DFT results

amorphous HfO2 with 6.7 OH per nm², H2O adsorbed on a full inhibitor layer of trimethoxy(phenyl)silane (bound by SiPh(OMe)3 + H* → SiC8H11O2* + CH4O; 2.5 per nm²), 1.19 nm² cell by r²SCAN+rVV10 (remark: one patch of a glass that a learned potential made) -> shortest distance from the molecule's O to the surface's Hf 2.44 Å, shortest distance from the molecule's H to the surface's O 1.99 Å, net Bader charge of the adsorbed molecule 0.01 e